DFT results

CeAlGeO (No. 129) by DFT (r2SCAN) => formation enthalpy -1.83 eV/atom
TlAmMo₂O₈ (No. 126) by DFT (r2SCAN) => me* 2.70 mₑ
Ba2ZnGaN (P21/m) by r²SCAN+rVV10 => average partial charge on barium by Bader partitioning 1.26 e, average partial charge on zinc by Bader partitioning -0.01 e, average partial charge on gallium by Bader partitioning -0.84 e, average partial charge on nitrogen by Bader partitioning -1.69 e
BaLa₂Ni₄Ga₂ (No. 12) by DFT (r2SCAN) => theoretical bandgap 0.00 eV
RbPuGeSe3 (P21/m) by r²SCAN+rVV10 => rubidium 4p occupation number per atom 6.0, band center ε_4p − E_VBM of occupied Rb states -11.53 eV, plutonium 6d occupation number per atom 2.0, plutonium 5f occupation number per atom 5.3, band center ε_5f − E_VBM of occupied Pu states -0.71 eV, germanium 4s occupation number per atom 1.7
Ti₂NiAl₃ (No. 194) by DFT (r2SCAN) => hyperbolic window width 0.00 eV, mean imaginary dielectric constant ε₂ due to interband transitions at wavelengths of 800 to 2500 nm 37
C₁₂H₁₂N₂O₂S₂ (No. 14) by hybrid DFT (HSE06) => theoretical bandgap 3.83 eV
Hf₆MnGe₂ (No. 189) by DFT (r2SCAN) => N(EF) 0.53 per eV per atom
PbHg₂O₄ (No. 12) by DFT (r2SCAN) => density of states effective mass for electrons 0.33 mₑ, effective DOS Nc (T = 300 K) 4.9e+18 cm⁻³, E_CB2 − E_CB1 4.09 eV, mh* 1.9 mₑ, effective hole mass for density of states calculations 3.8 mₑ, Nv at 300 K 1.9e+20 cm⁻³
Tl₃(B₁₂H₁₂)Cl (No. 166) by r²SCAN+SOC => electronic band gap at the r2SCAN+SOC level 3.90 eV
Ca₃As₂ (No. 167) by r²SCAN+rVV10 => arsenic 4s occupation number per atom 1.8, band center ε_4s − E_VBM of occupied As states -9.05 eV, arsenic 4p occupation number per atom 5.0, band center ε_4p − E_VBM of occupied As states -0.91 eV
C₂₄H₂₂Br₆N₄O₂Pt (No. 2) by DFT (r2SCAN) => r2SCAN-calculated gap in the absence of spin-orbit effects 2.15 eV
Cr₃Fe₄ (No. 139) by DFT (r2SCAN) => chromium 3d occupation number per atom 5.1, centroid of the occupied Cr 3d PDOS (EF = 0) -2.81 eV, iron 3d occupation number per atom 6.7, centroid of the occupied Fe 3d PDOS (EF = 0) -3.07 eV
Mg2Ag8Au (C2/m) by DFT (r2SCAN) => theoretical Eg^SOC 0.00 eV
Cr3NiRh6 (P21/m) by DFT (r2SCAN) => chromium 3d occupation number per atom 4.9, centroid of the occupied Cr 3d PDOS (EF = 0) -2.20 eV, nickel 3d occupation number per atom 8.8, centroid of the occupied Ni 3d PDOS (EF = 0) -1.83 eV, rhodium 4d occupation number per atom 8.2, centroid of the occupied Rh 4d PDOS (EF = 0) -3.14 eV
Ca₂CuScO₃Se (No. 129) by DFT (r2SCAN) => me* 0.37 mₑ